DFT results

[HSE06] Sr2NiGe (R3m), (11-20) surface plane, film thickness 6.3 Å: calculated bandgap energy = 0.0 eV
[PBEsol+D3(BJ)] Ba2CaPbSe4 (P2/m) (remark: doubtful: it includes the strain energy of another functional's geometry): formation energy per atom = -1.6 eV/atom
[r²SCAN] SnSi11 (C222), point defect F_i^×, 24 atoms per supercell: largest host-atom relaxation distance = 0.909 angstrom
[LDA] Ag2Al (Cm): average DOS within approximately ±0.2 eV of the Fermi level = 0.255 states/eV per atom